DFT results

Within r2SCAN, Fe2Co3NiGaSi (space group Pmn21) is found to have a formation enthalpy of -0.3 eV per atom.
Within r2SCAN, neutral v_O in zircon-type thorium germanate is found to have a change in total supercell magnetisation on introducing a vacancy of 0.00 μB.
AgSbTeO6 (space group No. 163) was studied in r2SCAN, where its incompressibility equals 84 GPa.
intermetallic W8Fe2Al (space group No. 139) (element: Fe) was studied in r²SCAN, calibrated, where its Fe-57 chemical isomer shift equals 0.12 mm/s.
Within HSE06, with the vacuum from r²SCAN, the (001) RaBa3SrO(O2)4 surface (space group No. 107) is found to have an ionisation energy (IE) of the most stable crystal face calculated with HSE06 of 5.17 eV.
Within r2SCAN, Zr24GeO47 (space group No. 1) is found to have a mean atomic volume of 12 Å³ per atom.
Within r2SCAN, neutral v_O in barium gold oxide Ba3AuO4 (space group No. 51) is found to have a change in total supercell magnetisation on introducing a vacancy of 0.00 μB.
InAsSe3 (space group No. 148) was studied in r²SCAN+rVV10, where its theoretical direct band gap equals 1.29 eV.
intermetallic Co2RhPt (space group No. 63) was studied in r2SCAN, where its formation enthalpy equals -0.1 eV per atom.
RbZn7Pd7TaF48 (space group No. 146) was studied in r²SCAN0, where its D_calc equals 4.89 g cm⁻³ and its energy relative to competing phases equals 45 meV per atom.
the gallium aluminum antimonide GaAlSb2 (space group No. 122) was studied in DD-r²SCANH with spin-orbit coupling, where its lowest direct band-to-band transition energy minus band gap in DD-r2SCANH equals 0.20 eV.
P on S's site in Ag2CdSiS4 (space group I-42m) was studied in r²SCAN, against HSE06's band edges, where its position of the defect's donor level below E_CBM equals 1.84 eV, its energy separation between the deepest defect level and the nearest band edge equals 0.92 eV and its dopant acceptor ionisation energy from the valence-band edge equals 1.18 eV.